Simulation summary

We ran DFT-PBEsol on the (100) surface of AuCu5 in Cmmm (5.5 Å film) and found that its calculated energy gap is 0.00 eV.
Experimentally, UAsTe (UGeTe type, I4/mmm) has a band gap of 0 eV (metallic, no gap). When UAsTe in P4/nmm is calculated with HSE12s, the calculated energy gap is 0.00 eV.
When the CuHfInPt(1 1 0) surface in F-43m (slab thickness = 9.1 Å) is calculated with DFT-PBEsol, the calculated energy gap is 0.00 eV.
We ran DFT-PBEsol on the Ni8Sb(1 0 0) surface in I4/mmm (slab thickness = 11.3 Å) and found that its calculated energy gap is 0.00 eV.
We ran B3LYP on La3ScH4I8 in Imm2 and found that its calculated energy gap is 3.82 eV.
When Ag4Bi3O4S4Sb in I4mm is calculated with vdW-DF2, the calculated energy gap is 0.53 eV.
When S3SbSc in C2/m is calculated with B3PW91, the calculated energy gap is 1.41 eV.
When the ordered GaP0.5Sb0.5(1 1 0) surface in I-42d (slab thickness = 4.1 Å) is calculated with DFT-r2SCAN, the calculated energy gap is 1.72 eV.
We ran LDA (VWN) on the B19 IrW(0 0 1) surface (slab thickness = 19.2 Å) and found that its calculated energy gap is 0.00 eV.
We ran DFT-HSE06 on Fe2MnNi2 in R-3m and found that its calculated energy gap is 0.00 eV.
We ran HISS on Ca2ZrO4 in Pbam and found that its calculated energy gap is 6.35 eV.
When the B2Co2Hf(1 0 0) surface in I4/mmm (slab thickness = 3.4 Å) is calculated with DFT-HSE06, the calculated energy gap is 0.00 eV.
When ordered CaGa1.5Al0.5 in Cm is calculated with r2SCAN+D3(BJ), the calculated energy gap is 0.00 eV.
We ran DFT-HSE06 on AgAuCdO4 in P-1 and found that its calculated energy gap is 2.26 eV.
We ran HSEsol on Ga2Al2PSbAs2 in Pm and found that its calculated energy gap is 1.13 eV.
When an ultrathin sheet of HfSSe3Ti in Pm (2-layer stack) is calculated with rVV10, the calculated energy gap is 0.00 eV.